Computed values

Task: estimate the a mean-field microkinetic model on RPBE//rev-vdW-DF2 (worse than guessing on published processes) result for thermal ALD of Ir on Ir(111) from Ir(EtCp)(chd), then N2O (doses: 10 Pa for 2 s then 100 Pa for 10 s, with 5 s purges, chd: 1,3-cyclohexadiene) (remark: this model missed its lab check; the model has no sink for the precursor's carbon, so any that stays limits growth; no growth of Ir; that may be false, as this functional puts deposition too far uphill).
Answer: net per-cycle Ir growth at 100 °C 0.00 atoms/nm², net per-cycle Ir growth at 200 °C 0.00 atoms/nm² and net per-cycle Ir growth at 300 °C -0.074 atoms/nm²